{"formula": "orthorhombic LaCoAg", "sg": "Pmma", "xc": "r2SCAN", "mean Bader effective charge QB of La [e]": 1.43, "mean Bader effective charge QB of Co [e]": -0.75, "mean Bader effective charge QB of Ag [e]": -0.68}
{"formula": "hexagonal La2Co2Te", "sg": "P63/mmc", "xc": "r2SCAN", "real part of the dielectric constant at a wavelength of 633 nm": 8.0, "imaginary part of the dielectric function at 633 nm": 15}
{"formula": "monoclinic Pd2IrTe4", "sg": "C2/m", "case": "Ir-193 Mossbauer data", "xc": "r2SCAN", "δIS (Ir, rel. to Ir metal) [mm/s]": -1.15}
{"formula": "trigonal Hg3ZrSe2F6", "sg": "P-3m1", "xc": "r2SCAN", "electric field gradient Vzz at F [×10²¹ V/m²]": 2.95, "ηQ(F)": 0.70}
{"formula": "monoclinic V2Rh3Ir3", "sg": "Pm", "xc": "r2SCAN", "unscreened free-carrier plasma energy ħω_p [eV]": 4.89, "minimum principal-axis bare plasma energy ħω_p,min [eV]": 4.66, "solar absorptance of an opaque sample [%]": 33, "visible light transmission (VLT) through a 10 nm film [%]": 5, "width of the energy range where the principal components of Re ε differ in sign [eV]": 0.00, "mean imaginary part of the interband dielectric function from 800 to 2500 nm": 46}
{"formula": "cubic Rh2ZnSi", "sg": "Fm-3m", "xc": "r2SCAN", "ΔHf [eV/atom]": -0.7}
{"formula": "orthorhombic CoVS2", "sg": "Pnma", "xc": "r2SCAN", "minimum cobalt–sulfur bond distance d_min [Å]": 2.16, "minimum vanadium–sulfur bond distance d_min [Å]": 2.33}
{"formula": "monoclinic K3Ce(PO4)2", "sg": "P21/m", "xc": "r2SCAN+U", "minimum phosphorus–oxygen bond distance d_min [Å]": 1.52, "minimum cerium–oxygen bond distance d_min [Å]": 2.37, "minimum potassium–oxygen bond distance d_min [Å]": 2.67}
{"formula": "triclinic MgZr6N", "sg": "P-1", "xc": "r2SCAN", "Zr-4d N(EF) per eV per Zr atom": 0.84, "N-2p N(EF) per eV per N atom": 0.067}
{"formula": "orthorhombic Ce2HfNbN5", "sg": "Cmc21", "xc": "r2SCAN", "mean atomic volume [Å^3/atom]": 14}
{"formula": "YPd2GeSi", "sg": "P4/nmm", "xc": "r2SCAN", "Y-4d N(EF) per eV per Y atom": 0.73, "Pd-4d N(EF) per eV per Pd atom": 0.29, "Ge-4s N(EF) per eV per Ge atom": 0.084, "Ge-4p N(EF) per eV per Ge atom": 0.30, "Si-3p N(EF) per eV per Si atom": 0.55}
{"formula": "orthorhombic Y4C2Te", "sg": "Cmcm", "xc": "r2SCAN", "electric field gradient Vzz at C [×10²¹ V/m²]": 0.47, "ηQ(C)": 0.09, "electric field gradient Vzz at Te [×10²¹ V/m²]": -13.4, "ηQ(Te)": 0.05}
{"formula": "monoclinic CrTiVTe4", "sg": "Cm", "xc": "r2SCAN", "C46 [GPa]": 10.4}
{"formula": "tetragonal SrLa2Cu2O6", "sg": "I4/mmm", "xc": "r2SCAN", "theoretical minimum direct band gap [eV]": 1.04}
{"formula": "orthorhombic TiNi5", "sg": "Cmmm", "xc": "r2SCAN", "mean atomic volume [Å^3/atom]": 11}
{"formula": "hexagonal CaGa3", "sg": "P63/mmc", "xc": "r2SCAN", "⟨V_Bader⟩(Ca) [Å^3]": 14.3, "⟨V_Bader⟩(Ga) [Å^3]": 22.7}